DFT results

Ba1 Be1 Si1 [P6₃/mmc] / r²SCAN / least Grüneisen parameter of a zone-centre line above 50 cm⁻¹ 0.41 / highest zone-centre line's Grüneisen parameter 0.41 / highest zone-centre line's slope with pressure 3.04 cm⁻¹ per GPa / highest vibration at Γ, without the longitudinal shift 366 cm⁻¹ / highest Raman-active line's slope with pressure 15.24 cm⁻¹ per GPa / bulk modulus under hydrostatic pressure 50 GPa
Ba3Y4O9 [R-3c] / r²SCAN / least Grüneisen parameter of a zone-centre line above 50 cm⁻¹ 0.59 / highest zone-centre line's Grüneisen parameter 1.39 / highest zone-centre line's slope with pressure 7.90 cm⁻¹ per GPa / highest vibration at Γ, without the longitudinal shift 647 cm⁻¹ / slope with pressure of the highest Raman-active line 6.51 cm⁻¹ per GPa / bulk modulus under hydrostatic pressure 114 GPa
Pt6 Si5 [P2₁/m] / r²SCAN / least Grüneisen parameter of a zone-centre line above 50 cm⁻¹ 1.32 / highest zone-centre line's Grüneisen parameter 1.50 / highest zone-centre line's slope with pressure 3.65 cm⁻¹ per GPa / highest vibration at Γ, without the longitudinal shift 475 cm⁻¹ / highest Raman-active line's slope with pressure 3.65 cm⁻¹ per GPa / bulk modulus under hydrostatic pressure 196 GPa
ZnSnSb2 [I-42d] / r2SCAN+rVV10 / least Grüneisen parameter of a zone-centre line above 50 cm⁻¹ -0.43 / highest zone-centre line's Grüneisen parameter 1.79 / highest Raman-active line's slope with pressure 7.33 cm⁻¹ per GPa / highest zone-centre line's slope with pressure 7.33 cm⁻¹ per GPa / highest vibration at Γ, without the longitudinal shift 205 cm⁻¹ / bulk modulus under hydrostatic pressure 50 GPa
CaBeGe [I41md] / r²SCAN / least Grüneisen parameter of a zone-centre line above 50 cm⁻¹ 0.74 / highest zone-centre line's Grüneisen parameter 1.24 / highest zone-centre line's slope with pressure 9.21 cm⁻¹ per GPa / highest vibration at Γ, without the longitudinal shift 476 cm⁻¹ / highest Raman-active line's slope with pressure 9.21 cm⁻¹ per GPa / bulk modulus under hydrostatic pressure 64 GPa
B1 Ga9 Ge5 N20 Zn5 [I-4] / r²SCAN / least Grüneisen parameter of a zone-centre line above 50 cm⁻¹ -0.14 / highest zone-centre line's Grüneisen parameter 1.14 / highest zone-centre line's slope with pressure 4.51 cm⁻¹ per GPa / highest vibration at Γ, without the longitudinal shift 781 cm⁻¹ / highest Raman-active line's slope with pressure 4.51 cm⁻¹ per GPa / bulk modulus under hydrostatic pressure 198 GPa